Simulation summary

Crystal  Space group  Functional  Result
Ca₂Zr₅O₁₂  P-1  DFT-r2SCAN  density 5.02 g cm⁻³; signed distance to the hull of all other phases (positive above) 24 meV atom⁻¹; cohesive energy 7.15 eV/atom
KFe₃O₆·2H₂O  P1  DFT-r2SCAN  E_form -1.35 eV/atom
PdIn₂Se₄  C2/m  r2SCAN+rVV10  calculated bandgap energy 0.63 eV
Cs₂KIrO₆  Fm-3m  DFT-r2SCAN  E_form -1.15 eV/atom